{"compound": "Ge4AsP3Se4", "space_group": "P1, triclinic", "method": "DFT (LDA)", "remark": "doubtful: it includes the strain energy of another functional's geometry", "formation energy referenced to the C2/m phases of GeAsSe and GePSe [meV atom⁻¹]": 3.162}